Calculated properties

binary-encounter-Bethe (BEB) theory on Hartree-Fock orbitals with an ωB97M-V threshold run on gaseous SiF2(NMe2), name: (dimethylamido)difluorosilicon (remark: not checked against measurements) finished: total electron ionization cross section at 70 eV = 11.2 Å², total electron ionization cross section at 100 eV = 11.3 Å², total electron ionization cross section at 200 eV = 9.52 Å², total electron ionization cross section at 500 eV = 5.86 Å², total electron ionization cross section at 1000 eV = 3.62 Å²
r²SCAN run on amorphous 5:1:6 indium-gallium-zinc oxide, Zn atom (bonded to 3 O; to 4 O without the defect; 3.43 Å from the defect) at interstitial H (charge -1; as a hydroxyl; nearest metals Zn at 2.4 Å, Ga at 2.5 Å, Zn at 2.6 Å, In at 2.8 Å and In at 3.0 Å) (remark: such values missed their lab check; a learned potential made the glass; it may ionize in a larger cell; metals trap two of the electrons, and in HSE06 such forms are almost never as stable as charge +1) finished: ⁶⁷Zn quadrupole coupling C_Q (eQV_zz/h) = 18.0 MHz, asymmetry parameter of the nuclear quadrupole interaction = 0.15
r²SCAN run on Rh (space group Fm-3m), Zn on Rh's site at the coherent twin boundary on (111) finished: zinc Bader net charge at the nearest site to the fault plane = 0.51 e, shortest interatomic distance from Zn at the site adjacent to the fault plane (closest site) = 2.689 Å, net atomic charge of Zn from Bader analysis, far from the fault = 0.52 e, dNN(Zn) far from the fault = 2.683 Å, relaxation volume far from the fault = -0.3 Å^3
HSE06 on r²SCAN geometries run on Si3Ge (P-4m2) doped to a level of 7.5×10²⁰/cm³ by replacing 6.25% of its Ge with P, ordered alloy, periodically repeated neutral dopants, lattice constants fixed at the undoped r2SCAN values, no SOC (remark: not checked against measurements; the sampled k-points may miss some valleys) finished: Fermi energy measured from the bottom of the conduction band = 0.420 eV